Calculated properties

cobalt disilicide (CoSi2) (space group Fm-3m), unsupported (111) film with a thickness of 0.61 nm, made, 6-atomic-layer slab, both surfaces Si-terminated, unrelaxed spacing of 0.77 Å to the subsurface Co layer, ordered F adlayer (8.2 atoms/nm²) on the top surface, T = 300 K, transport along [10-1] by RPBE on rescaled r2SCAN geometries (remark: not checked against measurements) => ballistic conductance per unit width for a Fermi level shift of -0.2 eV 5.78 G₀/nm, ballistic conductance per unit width for a Fermi level shift of -0.1 eV 5.02 G₀/nm, ballistic conductance per unit width for a Fermi level shift of +0.1 eV 4.64 G₀/nm, ballistic conductance per unit width for a Fermi level shift of +0.2 eV 4.90 G₀/nm
Al (space group Fm-3m), free-standing 0.4 nm thick (100) film, 2 atomic layers, 300 K, current along [001] by RPBE on rescaled r2SCAN geometries (remark: not checked against measurements) => width-normalised Sharvin conductance GSh/W 8.91 G₀/nm, ballistic Landauer conductance per cross-sectional area G/A 1.70 ×10¹⁵ S/m², conductance per unit cross section relative to bulk in the ballistic limit 1.11, conductivity normalised by its bulk value at the same constant τ 0.976
nickel monosilicide (NiSi) (space group Pnma), unsupported (001) film with a thickness of 0.84 nm, made, 12-atomic-layer slab, both surfaces Si-terminated, unrelaxed spacing of 0.59 Å to the subsurface Ni layer, ordered Cl adlayer (5.9 atoms/nm²) on the top surface, T = 300 K, transport along [010] by RPBE on rescaled r2SCAN geometries (remark: not checked against measurements) => width-normalised Sharvin conductance GSh/W 5.82 G₀/nm, ballistic Landauer conductance per cross-sectional area G/A 0.531 ×10¹⁵ S/m², conductance per unit cross section relative to bulk in the ballistic limit 0.943, conductivity normalised by its bulk value at the same constant τ 0.776
molybdenum phosphide (MoP) (space group P-6m2), unsupported (0001) film with a thickness of 0.8 nm, made, 5-atomic-layer slab, Mo termination on both surfaces, ordered O overlayer adsorbed on the upper one at a coverage of 5.5 atoms/nm², 300 K, current ∥ [1-100] by PBEsol + non-self-consistent spin-orbit coupling on rescaled r2SCAN geometries (remark: not checked against measurements) => ballistic conductance per unit width for a Fermi level shift of -0.2 eV 7.81 G₀/nm, ballistic conductance per unit width for a Fermi level shift of -0.1 eV 7.68 G₀/nm, ballistic conductance per unit width for a Fermi level shift of +0.1 eV 5.50 G₀/nm, ballistic conductance per unit width for a Fermi level shift of +0.2 eV 5.40 G₀/nm
Ni2Si (space group Pnma), free-standing 0.35 nm thick (001) film, 6 atomic layers, both faces Ni-terminated and cut 0.64 Å above the next Si layer, 300 K, current along [100] by RPBE on rescaled r2SCAN geometries (remark: not checked against measurements) => width-normalised Sharvin conductance GSh/W 3.07 G₀/nm, ballistic Landauer conductance per cross-sectional area G/A 0.665 ×10¹⁵ S/m², conductance per unit cross section relative to bulk in the ballistic limit 1.01, conductivity normalised by its bulk value at the same constant τ 0.788
cobalt monosilicide (CoSi) (space group P2_13), unsupported (100) film with a thickness of 1.31 nm, made, 24-atomic-layer slab, Co/Si termination on both sides, each cleaved 0.87 Å above the next Co/Si layer, in-plane current along the less conductive <100> direction at 300 K by PBEsol on rescaled r2SCAN geometries (remark: not checked against measurements; functionals differ widely on its moments) => ballistic conductance per unit width for a Fermi level shift of -0.2 eV 4.24 G₀/nm, ballistic conductance per unit width for a Fermi level shift of -0.1 eV 3.46 G₀/nm, ballistic conductance per unit width for a Fermi level shift of +0.1 eV 4.65 G₀/nm, ballistic conductance per unit width for a Fermi level shift of +0.2 eV 3.53 G₀/nm
cobalt (Co) (space group P6_3/mmc), unsupported (11-20) film with a thickness of 0.74 nm, made, 6-layer slab at 300 K, current in the [1-100] direction by r2SCAN on rescaled PBEsol geometries (remark: not checked against measurements) => ballistic conductance per unit width for a Fermi level shift of -0.2 eV 8.01 G₀/nm, ballistic conductance per unit width for a Fermi level shift of -0.1 eV 8.53 G₀/nm, ballistic conductance per unit width for a Fermi level shift of +0.1 eV 9.10 G₀/nm, ballistic conductance per unit width for a Fermi level shift of +0.2 eV 9.34 G₀/nm
ruthenium aluminide (RuAl) (space group Pm-3m), unsupported (110) film with a thickness of 2.95 nm, made, thickness: 14 atomic layers, top-side adsorbate: ordered O at 7.9 atoms/nm², temperature: 300 K, transport direction: [1-10] by RPBE on rescaled r2SCAN geometries (remark: not checked against measurements; functionals differ widely on its moments) => width-normalised Sharvin conductance GSh/W 31.5 G₀/nm, ballistic Landauer conductance per cross-sectional area G/A 0.815 ×10¹⁵ S/m², conductance per unit cross section relative to bulk in the ballistic limit 0.614, conductivity normalised by its bulk value at the same constant τ 0.479, fraction of the adsorbate-free film's ballistic conductance along the same lattice direction 0.895
gold (Au) (space group Fm-3m), unsupported (100) film with a thickness of 1.24 nm, made, 6-layer slab at 300 K, current in the [011] direction by PBEsol + non-self-consistent spin-orbit coupling on rescaled r2SCAN geometries (remark: not checked against measurements) => width-normalised Sharvin conductance GSh/W 13.4 G₀/nm, ballistic Landauer conductance per cross-sectional area G/A 0.847 ×10¹⁵ S/m², conductance per unit cross section relative to bulk in the ballistic limit 0.924, conductivity normalised by its bulk value at the same constant τ 0.834
tungsten (W) (space group Im-3m), unsupported (111) film with a thickness of 0.46 nm, made, 5-layer slab at 300 K, current in the [10-1] direction by PBEsol on rescaled r2SCAN geometries (remark: not checked against measurements; very sensitive to the Fermi level) => ballistic conductance per unit width for a Fermi level shift of -0.2 eV 4.69 G₀/nm, ballistic conductance per unit width for a Fermi level shift of -0.1 eV 4.41 G₀/nm, ballistic conductance per unit width for a Fermi level shift of +0.1 eV 1.43 G₀/nm, ballistic conductance per unit width for a Fermi level shift of +0.2 eV 2.45 G₀/nm
iridium (Ir) (space group Fm-3m), unsupported (100) film with a thickness of 1.16 nm, made, thickness: 6 atomic layers, top-side adsorbate: ordered Cl at 6.7 atoms/nm², temperature: 300 K, transport direction: [011] by PBEsol on rescaled r2SCAN geometries (remark: not checked against measurements) => ballistic conductance per unit width for a Fermi level shift of -0.2 eV 20.1 G₀/nm, ballistic conductance per unit width for a Fermi level shift of -0.1 eV 18.4 G₀/nm, ballistic conductance per unit width for a Fermi level shift of +0.1 eV 17.8 G₀/nm, ballistic conductance per unit width for a Fermi level shift of +0.2 eV 17.8 G₀/nm
Mo (space group Im-3m), free-standing 0.45 nm thick (110) film, 2 atomic layers, 300 K, current along [001] by r²SCAN (remark: not checked against measurements) => width-normalised Sharvin conductance GSh/W 10.9 G₀/nm, ballistic Landauer conductance per cross-sectional area G/A 1.89 ×10¹⁵ S/m², conductance per unit cross section relative to bulk in the ballistic limit 1.53, conductivity normalised by its bulk value at the same constant τ 1.23
tungsten carbide (WC) (space group P-6m2), unsupported (10-10) film with a thickness of 1.77 nm, made, asymmetric slab of 14 atomic layers, C-terminated top surface, T = 300 K, transport along [1-210] by RPBE on rescaled r2SCAN geometries (remark: not checked against measurements; functionals differ widely on its moments) => ballistic conductance per unit width for a Fermi level shift of -0.2 eV 16.3 G₀/nm, ballistic conductance per unit width for a Fermi level shift of -0.1 eV 15.0 G₀/nm, ballistic conductance per unit width for a Fermi level shift of +0.1 eV 11.6 G₀/nm, ballistic conductance per unit width for a Fermi level shift of +0.2 eV 9.84 G₀/nm
IrAl (space group Pm-3m), unsupported (100) film with a thickness of 0.45 nm, made, 3-atomic-layer slab, Al termination on both surfaces, 300 K, current ∥ [011] by PBEsol on rescaled r2SCAN geometries (remark: not checked against measurements) => ballistic conductance per unit width for a Fermi level shift of -0.2 eV 4.12 G₀/nm, ballistic conductance per unit width for a Fermi level shift of -0.1 eV 4.53 G₀/nm, ballistic conductance per unit width for a Fermi level shift of +0.1 eV 5.86 G₀/nm, ballistic conductance per unit width for a Fermi level shift of +0.2 eV 6.14 G₀/nm
tantalum (Ta) (space group Im-3m), unsupported (100) film with a thickness of 2.98 nm, made, 18-layer slab at 300 K, current in the [011] direction by PBEsol + non-self-consistent spin-orbit coupling on rescaled r2SCAN geometries (remark: not checked against measurements) => ballistic conductance per unit width for a Fermi level shift of -0.2 eV 58.6 G₀/nm, ballistic conductance per unit width for a Fermi level shift of -0.1 eV 54.9 G₀/nm, ballistic conductance per unit width for a Fermi level shift of +0.1 eV 46.1 G₀/nm, ballistic conductance per unit width for a Fermi level shift of +0.2 eV 43.6 G₀/nm
copper (Cu) (space group Fm-3m), unsupported (111) film with a thickness of 1.86 nm, made, thickness: 9 atomic layers, top-side adsorbate: ordered O at 9 atoms/nm², temperature: 300 K, transport direction: [1-21] by RPBE on rescaled r2SCAN geometries (remark: not checked against measurements; functionals differ widely on its moments) => width-normalised Sharvin conductance GSh/W 21.3 G₀/nm, ballistic Landauer conductance per cross-sectional area G/A 0.863 ×10¹⁵ S/m², conductance per unit cross section relative to bulk in the ballistic limit 0.804, conductivity normalised by its bulk value at the same constant τ 0.590, fraction of the adsorbate-free film's ballistic conductance along the same lattice direction 0.822